Computed values

Task: estimate the PBEsol on r²SCAN+rVV10 geometries result for a free-standing (210) film of 4 cation layers cut from brookite (Pbca) TiO2 (indexed on a 9.2 × 5.4 × 5.1 Å cell, with 4 HF taken up on each face per 73 Å² cell) (remark: not checked against measurements; these methods wrongly put other TiO2 phases below rutile).
Answer: energy relative to bulk rutile (P42/mnm) and isolated HF at 0 K -173.4 meV per cation and energy of the parent bulk crystal relative to bulk rutile (P42/mnm) -41.9 meV per cation